formula & symmetry & functional & result \\
\hline
Y3Si & #62 & r²SCAN & Fermi-level DOS projected onto Y 4d orbitals (per eV per Y atom) 0.45; Fermi-level DOS projected onto Si 3p orbitals (per eV per Si atom) 0.078 \\
Sc2GaTe & #63 & r²SCAN & Fermi-level DOS projected onto Sc 3d orbitals (per eV per Sc atom) 1.12; Fermi-level DOS projected onto Ga 4s orbitals (per eV per Ga atom) 0.016; Fermi-level DOS projected onto Ga 4p orbitals (per eV per Ga atom) 0.26; Fermi-level DOS projected onto Te 5s orbitals (per eV per Te atom) 0.004; Fermi-level DOS projected onto Te 5p orbitals (per eV per Te atom) 0.076 \\
La2CoCu & #11 & r²SCAN & Fermi-level DOS projected onto La 5d orbitals (per eV per La atom) 0.72; Fermi-level DOS projected onto La 4f orbitals (per eV per La atom) 0.079; Fermi-level DOS projected onto Co 3d orbitals (per eV per Co atom) 0.51; Fermi-level DOS projected onto Cu 3d orbitals (per eV per Cu atom) 0.062 \\
NaClF5 & #63 & r²SCAN & Fermi-level DOS projected onto Cl 3p orbitals (per eV per Cl atom) 0.23; Fermi-level DOS projected onto F 2p orbitals (per eV per F atom) 0.066 \\
Ti2CrPd & #123 & r²SCAN & Fermi-level DOS projected onto Ti 3d orbitals (per eV per Ti atom) 0.62; Fermi-level DOS projected onto Cr 3d orbitals (per eV per Cr atom) 0.62; Fermi-level DOS projected onto Pd 4d orbitals (per eV per Pd atom) 0.21 \\
Sr2IrAuC & #123 & r²SCAN & Fermi-level DOS projected onto Sr 4d orbitals (per eV per Sr atom) 0.38; Fermi-level DOS projected onto Ir 5d orbitals (per eV per Ir atom) 0.30; Fermi-level DOS projected onto Au 5d orbitals (per eV per Au atom) 0.025; Fermi-level DOS projected onto C 2p orbitals (per eV per C atom) 0.24 \\
Ba4Cu3Au & Pmm2 & r²SCAN & Fermi-level DOS projected onto Ba 5d orbitals (per eV per Ba atom) 0.93; Fermi-level DOS projected onto Cu 3d orbitals (per eV per Cu atom) 0.055; Fermi-level DOS projected onto Au 5d orbitals (per eV per Au atom) 0.047 \\
Sc2FeZn6 & #12 & r²SCAN & Fermi-level DOS projected onto Sc 3d orbitals (per eV per Sc atom) 0.94; Fermi-level DOS projected onto Fe 3d orbitals (per eV per Fe atom) 0.81; Fermi-level DOS projected onto Zn 3d orbitals (per eV per Zn atom) 0.010 \\
MnAu7In2Sb2 & #139 & r²SCAN & Fermi-level DOS projected onto Mn 3d orbitals (per eV per Mn atom) 0.25; Fermi-level DOS projected onto Au 5d orbitals (per eV per Au atom) 0.12; Fermi-level DOS projected onto In 5s orbitals (per eV per In atom) 0.077; Fermi-level DOS projected onto In 5p orbitals (per eV per In atom) 0.53; Fermi-level DOS projected onto Sb 5s orbitals (per eV per Sb atom) 0.037; Fermi-level DOS projected onto Sb 5p orbitals (per eV per Sb atom) 0.61 \\
BiCu3S4 & #31 & r²SCAN & Fermi-level DOS projected onto Bi 6s orbitals (per eV per Bi atom) 0.26; Fermi-level DOS projected onto Bi 6p orbitals (per eV per Bi atom) 0.10; Fermi-level DOS projected onto Cu 3d orbitals (per eV per Cu atom) 0.67; Fermi-level DOS projected onto S 3p orbitals (per eV per S atom) 0.91 \\
Pu2Br5 & #11 & r2SCAN+rVV10 & Fermi-level DOS projected onto Pu 6d orbitals (per eV per Pu atom) 0.091; Fermi-level DOS projected onto Pu 5f orbitals (per eV per Pu atom) 2.81; Fermi-level DOS projected onto Br 4p orbitals (per eV per Br atom) 0.033 \\
InGa5Al & #123 & r²SCAN & Fermi-level DOS projected onto In 5s orbitals (per eV per In atom) 0.11; Fermi-level DOS projected onto In 5p orbitals (per eV per In atom) 0.25; Fermi-level DOS projected onto Ga 4s orbitals (per eV per Ga atom) 0.099; Fermi-level DOS projected onto Ga 4p orbitals (per eV per Ga atom) 0.23; Fermi-level DOS projected onto Al 3p orbitals (per eV per Al atom) 0.17 \\